[r2SCAN on r2SCAN+rVV10 geometries] α-cristobalite SiO2(101) with 4.9 single silanols per nm², surface O atom (bonded to Si, and to Hf of the adsorbate; 0.3 Å below the adsorbate-free surface's top heavy atom) beside the adsorbed product of the step O-Hf(C5H5)(NMe2)2* + H2S → O-Hf(C5H5)(NMe2)(SH)* + HNMe2 (earlier: HfCp(NMe2)3 binds at O-H and loses NMe2 as HNMe2), coverage 0.61 per nm² (remark: the product may have lower forms): ground-state partial charge on O from Bader analysis = -1.47 e, q_Bader(O) with the core hole (hole charge included) = -0.84 e
[r2SCAN] monoclinic HfO2 (space group P21/c), In on Hf's site next to a vacancy of O, charge +1, on the O site with 3 Hf at 2.04 to 2.14 Å, atom: O with 2 Hf at 2.00 to 2.11 Å and 1 In at 2.15 Å, 2.2 Å from the defect: ground-state q_Bader(O) = -1.28 e, change in O Bader charge relative to the perfect crystal = 0.01 e